amorphous phase of InGaZnO₄ (3 K/ps quench), In atom (bonded to 6 O; 2.89 Å from the defect) at interstitial H (charge -1; as a hydroxyl; nearest metals In at 2.5 Å, Zn at 2.6 Å, In at 2.6 Å, Ga at 2.8 Å and Zn at 2.8 Å); LAK on r2SCAN geometries (remark: such values missed their lab check, which had only other elements; a learned potential made the glass; it may ionize in a larger cell; metals trap two of the electrons, and in HSE06 such forms are almost never as stable as charge +1); quadrupole coupling constant C_Q of ¹¹⁵In -156 MHz